First-principles data

| Compound | Case | Functional | Remark | Mean Cl-Ga ICOHP (added Cl bonded to 2 Ga) [eV] | Mean Cl-Ga bond order ICOBI (added Cl bonded to 2 Ga) |
|---|---|---|---|---|---|
| reconstructed bare β-Ga2O3(010) after substitution of Cl for O (0.7 O sites per nm², 2 Cl per site) | periodic surface cell, 1.37 nm² in area | r2SCAN+rVV10 | a rebuilt layer, which a real surface needn't reach; from a provisional projection | -4.32 | 0.56 |